Simulation summary

HSE06 on r²SCAN geometries predicts that an O atom (bonded to 1 In and 2 Ga; 3.73 Å from the defect) at interstitial H (charge -1; as a hydroxyl; nearest metals Ga at 2.4 Å, Zn at 2.5 Å, Ga at 2.8 Å, In at 2.8 Å and Zn at 3.0 Å) in amorphous In-Ga-Zn oxide (In:Ga:Zn = 1:4:1) (remark: such values missed their lab check; a learned potential made the glass; metals trap two of the electrons, and in HSE06 such forms are almost never as stable as charge +1) has a C_Q(¹⁷O) of 5.48 MHz.

HSE06 on r²SCAN geometries predicts that an O atom (bonded to 1 Ga and 2 Zn; 3.72 Å from the defect) at interstitial H (charge -1; as a hydroxyl; nearest metals Zn at 2.4 Å, Zn at 2.4 Å, Zn at 2.7 Å, Zn at 2.9 Å and Ga at 3.3 Å) in amorphous ternary oxide containing gallium and zinc in a mole ratio of 1 to 2 (remark: such values missed their lab check; a learned potential made the glass; metals trap two of the electrons, and in HSE06 such forms are almost never as stable as charge +1; includes a lasting rearrangement of the glass) has a C_Q(¹⁷O) of 4.59 MHz.

LAK on r²SCAN geometries predicts that an O atom (bonded to 1 In, 1 Ga and 2 Zn; 2.54 Å from the defect) at interstitial H (charge -1; as H on metal; nearest metals Zn at 1.7 Å, Zn at 1.7 Å, Zn at 2.6 Å, Zn at 2.7 Å and Zn at 3.0 Å) in amorphous oxide with a metal composition of In:Ga:Zn = 2:1:3 (remark: such values missed their lab check; a learned potential made the glass; usually not the lowest form at this charge; includes a lasting rearrangement of the glass) has a C_Q(¹⁷O) of -2.60 MHz.

r²SCAN gives an O atom (bonded to 4 In and 1 Zn; 3.52 Å from the defect) at an O vacancy holding two H (charge 0; as two H on metals; the missing O was bonded to 2 In and 1 Zn; nearest metals Zn at 1.9 Å, In at 2.2 Å, In at 2.4 Å, Zn at 3.2 Å and In at 3.4 Å) in amorphous In-Zn oxide (In:Zn = 5:1) (remark: such values missed their lab check; a learned potential made the glass; the structure isn't a minimum in HSE06) a C_Q(¹⁷O) of -1.81 MHz and a quadrupole asymmetry parameter η of 0.08.

LAK on r²SCAN geometries predicts that an O atom (bonded to 3 In; 3.08 Å from the defect) at interstitial H (charge -1; as a hydroxyl; nearest metals Ga at 2.5 Å, In at 2.6 Å, In at 2.6 Å, Ga at 2.6 Å and In at 3.1 Å) in amorphous oxide with a metal composition of In:Ga:Zn = 3:1:1 (remark: such values missed their lab check; a learned potential made the glass; metals trap two of the electrons, and in HSE06 such forms are almost never as stable as charge +1) has a C_Q(¹⁷O) of 4.02 MHz.

r²SCAN predicts that an O atom (bonded to 1 In and 3 Ga; 3.38 Å from the defect) at an O vacancy (charge +2; the missing O was bonded to 3 In and 1 Ga; nearest metals In at 2.0 Å, In at 2.0 Å, Ga at 2.2 Å, In at 2.6 Å and Ga at 3.7 Å) in amorphous ternary oxide containing indium and gallium in a mole ratio of 3 to 1 (remark: such values missed their lab check; a learned potential made the glass) has a C_Q(¹⁷O) of 2.93 MHz and a quadrupole asymmetry parameter η of 0.23.

HSE06 on r²SCAN geometries gives an O atom (neighbours Ga at 1.84 Å (which has 4 O), Ga at 1.92 Å (4 O), Zn at 1.98 Å (3 O); 2.45 Å from the defect) at an O vacancy holding one H (charge +1; as H on metal; the missing O was bonded to 1 Ga and 3 Zn; nearest metals Zn at 1.9 Å, Zn at 1.9 Å, Ga at 2.0 Å, Zn at 2.4 Å and Zn at 3.7 Å) in amorphous ternary oxide containing gallium and zinc in a mole ratio of 1 to 1 (remark: such values missed their lab check; a learned potential made the glass) a C_Q(¹⁷O) of 5.14 MHz and a quadrupole asymmetry parameter η of 0.87.

r²SCAN predicts that an O atom (bonded to 3 In and 1 Ga; 2.88 Å from the defect) at an O vacancy holding one H (charge +1; as H on metal; the missing O was bonded to 1 In, 1 Ga and 1 Zn; nearest metals Ga at 1.8 Å, In at 2.1 Å, Zn at 2.3 Å, Ga at 3.1 Å and In at 3.7 Å) in amorphous oxide with a metal composition of In:Ga:Zn = 3:2:1 (remark: such values missed their lab check; a learned potential made the glass; the sign means little, as η is near 1) has a C_Q(¹⁷O) of 1.62 MHz and a quadrupole asymmetry parameter η of 0.95.

r²SCAN with semicore states predicts that an O atom (bonded to 1 Ga and 2 Zn at 1.83 to 1.93 Å) in amorphous In-Ga-Zn oxide (In:Ga:Zn = 1:3:6) (defect-free, quenched sample 8) (remark: such values missed their lab check; a learned potential made the glass) has a C_Q(¹⁷O) of 4.21 MHz.

r²SCAN with semicore states gives an O atom (bonded to 2 Ga and 2 Zn at 1.89 to 2.11 Å) in amorphous Ga-Zn oxide (Ga:Zn = 5:1) (defect-free, quenched sample 8) (remark: such values missed their lab check; a learned potential made the glass) a C_Q(¹⁷O) of 3.52 MHz.

r²SCAN gives an O atom (bonded to 3 In and 1 Ga; 3.23 Å from the defect) at an O vacancy with one H 2.3 Å away (charge -1; as H on metal; the missing O was bonded to 3 In and 1 Ga; the metals nearest to the vacant site are In at 1.9 Å, In at 1.9 Å, Ga at 2.1 Å, In at 2.6 Å and Ga at 3.6 Å) in a-InGaZnO4 (remark: such values missed their lab check; a learned potential made the glass; it may ionize in a larger cell; metals trap two of the electrons, and in HSE06 such forms are almost never as stable as charge +1) a C_Q(¹⁷O) of 3.63 MHz and a quadrupole asymmetry parameter η of 0.54.

HSE06 on r²SCAN geometries predicts that an O atom (bonded to 4 In; to 3 In without the defect; 3.45 Å from the defect) at interstitial H (charge -1; as a hydroxyl; nearest metals Ga at 2.4 Å, In at 2.6 Å, Ga at 2.8 Å, In at 3.0 Å and In at 3.1 Å) in amorphous ternary oxide containing indium and gallium in a mole ratio of 2 to 1 (remark: such values missed their lab check; a learned potential made the glass; metals trap two of the electrons, and in HSE06 such forms are almost never as stable as charge +1) has a C_Q(¹⁷O) of 2.69 MHz.

r²SCAN with semicore states gives an O atom (bonded to 3 Ga at 1.84 to 1.93 Å) in amorphous Ga-Zn oxide (Ga:Zn = 2:1) (defect-free, quenched sample 6) (remark: such values missed their lab check; a learned potential made the glass) a C_Q(¹⁷O) of 5.57 MHz.

HSE06 on r²SCAN geometries predicts that an O atom (bonded to 2 In and 1 Ga; 3.50 Å from the defect) at an O vacancy holding one H (charge -1; as H on metal; the missing O was bonded to 1 In and 2 Ga; nearest metals Ga at 1.7 Å, In at 1.8 Å, Ga at 2.1 Å, Ga at 3.0 Å and Ga at 3.5 Å) in amorphous In-Ga-Zn oxide (In:Ga:Zn = 2:3:1) (remark: such values missed their lab check; a learned potential made the glass; the structure isn't a minimum in HSE06; metals trap two of the electrons, and in HSE06 such forms are almost never as stable as charge +1; includes a lasting rearrangement of the glass) has a C_Q(¹⁷O) of 4.27 MHz.

r²SCAN with semicore states predicts that an O atom (bonded to 3 In and 1 Zn at 2.07 to 2.45 Å) in amorphous ternary oxide containing indium and zinc in a mole ratio of 1 to 3 (non-defective cell, melt-quench realization 7) (remark: such values missed their lab check; a learned potential made the glass) has a C_Q(¹⁷O) of 4.16 MHz.

HSE06 on r²SCAN geometries gives an O atom (bonded to 1 In, 2 Ga and 1 Zn; 3.58 Å from the defect) at interstitial H (charge -1; as a hydroxyl; nearest metals In at 2.5 Å, Zn at 2.6 Å, In at 2.7 Å, In at 2.7 Å and Zn at 2.8 Å) in amorphous In-Ga-Zn oxide (In:Ga:Zn = 1:2:1) (remark: such values missed their lab check; a learned potential made the glass; it may ionize in a larger cell; metals trap two of the electrons, and in HSE06 such forms are almost never as stable as charge +1; includes a lasting rearrangement of the glass) a C_Q(¹⁷O) of 2.95 MHz.

LAK on r²SCAN geometries gives an O atom (bonded to 4 In; 3.98 Å from the defect) at an O vacancy (charge 0; the missing O was bonded to 1 In and 3 Zn; nearest metals In at 1.9 Å, Zn at 2.0 Å, Zn at 2.3 Å, Zn at 2.4 Å and In at 2.9 Å) in amorphous ternary oxide containing indium and zinc in a mole ratio of 1 to 1 (remark: such values missed their lab check; a learned potential made the glass; it may ionize in a larger cell) a C_Q(¹⁷O) of 2.29 MHz.

LAK on r²SCAN geometries predicts that an O atom (bonded to 1 In and 2 Ga at 1.84 to 2.09 Å) in amorphous In-Ga oxide (In:Ga = 1:5) (defect-free, quenched sample 3) (remark: such values missed their lab check; a learned potential made the glass) has a C_Q(¹⁷O) of 4.45 MHz.

r²SCAN with semicore states gives an O atom (bonded to 3 In and 1 Zn at 2.08 to 2.43 Å) in amorphous oxide with a metal composition of In:Ga:Zn = 4:1:1 (non-defective cell, melt-quench realization 7) (remark: such values missed their lab check; a learned potential made the glass) a C_Q(¹⁷O) of -3.95 MHz.

r²SCAN with semicore states predicts that an O atom (bonded to 4 Zn at 1.94 to 2.30 Å) in amorphous ternary oxide containing gallium and zinc in a mole ratio of 1 to 5 (non-defective cell, melt-quench realization 3) (remark: such values missed their lab check; a learned potential made the glass) has a C_Q(¹⁷O) of 1.95 MHz.

LAK on r²SCAN geometries gives an O atom (bonded to 2 Ga and 1 Zn; 3.14 Å from the defect) at an O vacancy (charge +2; the missing O was bonded to 3 Ga; nearest metals Ga at 1.9 Å, Ga at 2.1 Å, Ga at 2.4 Å, Ga at 3.3 Å and Ga at 3.3 Å) in amorphous oxide with a metal composition of In:Ga:Zn = 1:3:2 (remark: such values missed their lab check; a learned potential made the glass; includes a lasting rearrangement of the glass) a C_Q(¹⁷O) of 5.18 MHz.

LAK on r²SCAN geometries predicts that an O atom (bonded to 3 In; 3.48 Å from the defect) at an O vacancy (charge +2; the missing O was bonded to 3 In; nearest metals In at 2.0 Å, In at 2.1 Å, In at 2.2 Å, In at 3.4 Å and In at 3.6 Å) in a-In2O3 (remark: such values missed their lab check; a learned potential made the glass) has a C_Q(¹⁷O) of 5.17 MHz.

LAK on r²SCAN geometries predicts that an O atom (bonded to 1 In and 2 Ga; 3.94 Å from the defect) at interstitial H (charge -1; as H on metal; nearest metals In at 1.9 Å, In at 2.0 Å, Ga at 3.2 Å, Ga at 3.2 Å and In at 3.5 Å) in amorphous In-Ga oxide (In:Ga = 1:2) (remark: such values missed their lab check; a learned potential made the glass; usually not the lowest form at this charge; includes a lasting rearrangement of the glass) has a C_Q(¹⁷O) of 4.68 MHz.

r²SCAN predicts that an O atom (bonded to 1 In and 3 Zn; 3.47 Å from the defect) at an O vacancy (charge 0; the missing O was bonded to 1 In and 3 Zn; nearest metals Zn at 1.7 Å, Zn at 1.8 Å, In at 2.2 Å, Zn at 2.7 Å and In at 3.0 Å) in amorphous In-Zn oxide (In:Zn = 1:2) (remark: such values missed their lab check; a learned potential made the glass; it may ionize in a larger cell; includes a lasting rearrangement of the glass) has a C_Q(¹⁷O) of -1.05 MHz and a quadrupole asymmetry parameter η of 0.35.

LAK on r²SCAN geometries gives an O atom (bonded to 3 In and 1 Zn at 1.93 to 2.23 Å) in amorphous ternary oxide containing indium and zinc in a mole ratio of 2 to 1 (non-defective cell, melt-quench realization 6) (remark: such values missed their lab check; a learned potential made the glass) a C_Q(¹⁷O) of 1.83 MHz.

HSE06 on r²SCAN geometries gives an O atom (bonded to 3 In and 1 Zn; 3.11 Å from the defect) at an O vacancy (charge 0; the missing O was bonded to 2 In and 1 Ga; nearest metals In at 1.7 Å, Ga at 1.8 Å, In at 2.6 Å, Zn at 3.7 Å and Ga at 3.8 Å) in amorphous In-Ga-Zn oxide (In:Ga:Zn = 10:1:1) (remark: such values missed their lab check; a learned potential made the glass; the sign means little, as η is near 1) a C_Q(¹⁷O) of -2.86 MHz.

HSE06 on r²SCAN geometries predicts that an O atom (bonded to 2 In and 2 Zn; 2.93 Å from the defect) at an O vacancy (charge +2; the missing O was bonded to 2 In and 1 Zn; nearest metals Zn at 2.2 Å, In at 2.3 Å, In at 2.4 Å, Zn at 2.7 Å and In at 3.0 Å) in amorphous oxide with a metal composition of In:Ga:Zn = 3:1:2 (remark: such values missed their lab check; a learned potential made the glass; includes a lasting rearrangement of the glass) has a C_Q(¹⁷O) of 2.36 MHz.

HSE06 on r²SCAN geometries predicts that an O atom (neighbours Ga at 1.85 Å (which has 4 O), In at 2.15 Å (5 O), In at 2.22 Å (6 O), In at 2.23 Å (5 O); 1.47 Å from the defect) at an O vacancy (charge +2; the missing O was bonded to 3 In and 1 Ga; nearest metals In at 2.0 Å, In at 2.1 Å, Ga at 2.3 Å, In at 2.5 Å and Ga at 3.3 Å) in amorphous ternary oxide containing indium and gallium in a mole ratio of 1 to 1 (remark: such values missed their lab check; a learned potential made the glass) has a C_Q(¹⁷O) of 1.60 MHz and a quadrupole asymmetry parameter η of 0.45.

r²SCAN predicts that an O atom (bonded to 1 In and 3 Zn; 2.80 Å from the defect) at an O vacancy (charge +2; the missing O was bonded to 3 In and 1 Zn; nearest metals In at 2.3 Å, In at 2.4 Å, In at 2.7 Å, Zn at 2.8 Å and Zn at 3.2 Å) in amorphous ternary oxide containing indium and zinc in a mole ratio of 1 to 5 (remark: such values missed their lab check; a learned potential made the glass) has a C_Q(¹⁷O) of 4.48 MHz and a quadrupole asymmetry parameter η of 0.28.

r²SCAN gives an O atom (neighbours Ga at 1.87 Å (which has 3 O), Zn at 1.90 Å (4 O), In at 2.06 Å (6 O); 2.95 Å from the defect) at an O vacancy with one H 2.1 Å away (charge -1; as H on metal; the missing O was bonded to 1 Ga and 3 Zn; the metals nearest to the vacant site are Ga at 1.5 Å, Zn at 1.7 Å, Zn at 1.8 Å, Zn at 2.0 Å and Zn at 3.3 Å) in amorphous oxide with a metal composition of In:Ga:Zn = 1:1:2 (remark: such values missed their lab check; a learned potential made the glass; it may ionize in a larger cell; metals trap two of the electrons, and in HSE06 such forms are almost never as stable as charge +1) a C_Q(¹⁷O) of 4.17 MHz and a quadrupole asymmetry parameter η of 0.30.

LAK on r²SCAN geometries predicts that an O atom (bonded to 2 In and 2 Zn at 2.03 to 2.22 Å) in amorphous oxide with a metal composition of In:Ga:Zn = 2:1:2 (non-defective cell, melt-quench realization 5) (remark: such values missed their lab check; a learned potential made the glass; the sign means little, as η is near 1) has a C_Q(¹⁷O) of 2.38 MHz.

r²SCAN gives an O atom (neighbours In at 2.11 Å (which has 5 O), In at 2.11 Å (5 O), In at 2.12 Å (5 O); 2.59 Å from the defect) at an O vacancy (charge +2; the missing O was bonded to 4 In; nearest metals In at 2.3 Å, In at 2.5 Å, In at 2.6 Å, Zn at 3.2 Å and In at 3.4 Å) in amorphous oxide with a metal composition of In:Ga:Zn = 4:2:3 (remark: such values missed their lab check; a learned potential made the glass) a C_Q(¹⁷O) of 5.60 MHz and a quadrupole asymmetry parameter η of 0.37.